cubic MnCo7 (Fm-3m), neutral helium interstitial defect, 32-atom simulation cell by DFT-PBEsol -> displacement d_max of the most displaced host atom 0.229 angstrom
orthorhombic HfTa3Si2 (Fmm2), neutral carbon interstitial defect, 36-atom simulation cell by DFT-r2SCAN -> displacement d_max of the most displaced host atom 0.337 angstrom
tetragonal Zr3NbCu2 (P4/mmm), neutral vacant niobium site, 24-atom simulation cell by DFT-r2SCAN -> displacement d_max of the most displaced host atom 0.081 angstrom
WCr3 (Fm-3m), neutral O interstitial, 32-atom cell by DFT-r2SCAN -> displacement d_max of the most displaced host atom 0.324 angstrom